formula; functional; remark; result
germanium diffusion via Si⁰–Si²⁺–O at the +0.6% strained Si(001)/SiO2 interface (model A, entry 3, d(Si–Si) = 2.40 Å, ∠Si–O–Si = 126°); r2SCAN (CP2K, relaxed); -; "hop reaction energy (EFS − EIS) 0.0122 eV; Em 0.668 eV"
S-doped W Σ3(111) GB (substitution at the open site); LDA (SIESTA, on a learned potential's structure, single-ζ); -; grain boundary specific resistivity 1.524 fΩ m²
a Σ17(410) grain boundary in W with B in hole 1; PET-MAD (a learned potential); -; "mean segregation energy ΔE_seg per point defect -4.06 eV; GB excess volume 0.349 Å"
C migrating along the Si⁰–Si³⁺–O path at the Si(110)/SiO2 interface (model A, entry 8, Si–Si distance 2.34 Å, Si–O–Si angle 134°) under -5.0% strain; HSE06 (CP2K, on relaxed structures); -; "formation energy referenced to the atom in crystalline Si 0.564 eV; hop reaction energy (EFS − EIS) 5.05 eV"
ruthenium (0001) surface with adsorbed O from an O2 exposure of 1 × 10⁻⁶ Torr·s at 300 K; kinetic Monte Carlo on BEEF-vdW (VASP); -; oxygen coverage 0.26 ML
S for Ge in plane 1 (site 4, with 3 Ti, 2 Ge and 1 Si as neighbours) at a contact of amorphous Ti0.50(Si,Ge)0.50 on Si0.5Ge0.5, sample 22; r2SCAN (VASP, relaxed); -; "segregation energy relative to the bulk -1.78 eV; ΔSBH for electrons -0.0984 eV; excess volume introduced by the dopant 4.15 Å^3"
silicon contacted by amorphous Co0.50Si0.50 (sample 3) with Ga in place of Si at site 1 of plane 3 (4 neighboring Si atoms); r2SCAN; the film changed; "excess volume introduced by the dopant -0.151 Å^3; residual energy E_res after removing the dopant -0.062 eV; magnitude of the residual volume change ΔV_res after dopant removal 0.53 Å^3"
(11-22) grain boundary in Ru with interstitial S at site 1; r2SCAN; -; "mean segregation energy ΔE_seg per point defect -0.96 eV; grain boundary energy 0.135 J/m²; GB excess volume 0.551 Å; grain boundary specific resistivity 0.6492 fΩ m²"
P for Si in plane 4 (site 1, with 4 Si as neighbours) at a contact of amorphous Co0.50Si0.50 on Si, sample 2; HSE06 (our DFT code, unrelaxed); -; "segregation energy relative to the bulk -0.838 eV; ΔSBH for electrons -1.22 eV"
Sb dopant occupying void site 1, surrounded by 3 Ti and 5 Si atoms, in the film of amorphous-Ti0.50Si0.50-on-Si contact sample 11; a tunnelling model on r2SCAN (VASP, relaxed, spin orbit: False); -; log10 of the specific contact resistance in Ω cm² -9.26
a Σ3(111) grain boundary in Ir with P for its roomy atom, in a 3-fold cell; r2SCAN; -; "mean segregation energy ΔE_seg per point defect -0.295 eV; grain boundary energy -0.0749 J/m²; GB excess volume 0.715 Å"
O2 on W(110), with oxygen at 3/4 ML; BEEF-vdW (Quantum ESPRESSO); may be unconverged; work function before O2 adsorption 6.18 eV
insertion Ga(CH3) + H3CH2Si–PH2 → H3CH2Si–Ga(CH3)–PH2; CCSD(T) at the basis limit; -; "binding energy of the pre-reaction complex 14.06 kJ/mol; insertion barrier ΔE‡ 76.15 kJ/mol; reaction energy ΔE -93.14 kJ/mol"
atomic oxygen on a -4.9% strained Ir(111) surface; PET-MAD (a learned potential); -; "adsorption energy of oxygen at a coverage of 1/4 ML -2.60 eV; differential O adsorption energy from 1/4 to 1/2 ML -2.12 eV; O adsorption energy (θ = 1/2 → 1 ML) -0.368 eV; O–surface stretching frequency at 1/4 ML 569 1/cm"
structure 2 of the Mo Σ11(113) boundary with S occupying interstice 1; PET-MAD (a learned potential); -; "mean segregation energy ΔE_seg per point defect -2.53 eV; grain boundary energy 1.33 J/m²; GB excess volume 0.346 Å"
Σ7 twist (0001) grain boundary in Ru with C for its roomy atom and S for its tight atom; PET-MAD (a learned potential); -; "mean segregation energy ΔE_seg per point defect -0.573 eV; GB excess volume 0.656 Å"
atomic oxygen on a +2% strained Hf(0001) surface; the mean of r2SCAN and BEEF-vdW; may be unconverged; adsorption-induced work-function shift ΔΦ at θ = 1/4 ML -0.30 eV
Ru (10-14) grain boundary (structure 2) with C at interstitial sites 1, 2 and 3; PET-MAD (a learned potential); -; "mean segregation energy ΔE_seg per point defect -0.626 eV; grain boundary energy 0.511 J/m²; GB excess volume 0.746 Å"
silicon contacted by amorphous Co0.50Si0.50 (sample 1) with Al in place of Si at site 1 of plane 4 (4 neighboring Si atoms); r2SCAN; -; "excess volume introduced by the dopant 1.92 Å^3; residual energy E_res after removing the dopant 0.00028 eV; magnitude of the residual volume change ΔV_res after dopant removal 0.025 Å^3"
C for Si in plane 1 (site 1, with 2 Ti and 3 Si as neighbours) at a contact of amorphous Ti0.50Si0.50 on Si, wide sample 1; r2SCAN (VASP, unrelaxed); -; "segregation energy relative to the bulk -0.707 eV; ΔSBH for electrons 0.0268 eV"
O* on +5.5%-strained Pb/Pb/Y(0001); the mean of r2SCAN and BEEF-vdW; -; "adsorption energy of oxygen at a coverage of 1/4 ML -1.56 eV; adsorption-induced work-function shift ΔΦ at θ = 1/4 ML 0.22 eV; O–surface stretching frequency at 1/4 ML 212 1/cm; energy to exchange the top two layers with adsorbed oxygen 0.00 eV/atom"
oxygen on a monolayer of Al on Ag on Mg(0001) at -1.5% strain; PET-MAD (a learned potential); -; "adsorption energy of oxygen at a coverage of 1/4 ML -5.28 eV; differential O adsorption energy from 1/4 to 1/2 ML -5.63 eV; O adsorption energy (θ = 1/2 → 1 ML) -6.55 eV; O–surface stretching frequency at 1/4 ML 288 1/cm"
Σ17(334) GB of Mo containing a monovacancy at the compact Mo site; r2SCAN; -; "GB excess volume 0.218 Å; grain boundary specific resistivity 0.7243 fΩ m²"
Ga-doped a-Ti0.50Si0.50/Si contact (sample 15, dopant on Si site 10 in the film, coordination 6 Ti + 2 Si); r2SCAN (our DFT code, on VASP's structure); -; "segregation energy relative to the bulk -0.44 eV; ΔSBH for electrons -0.0314 eV"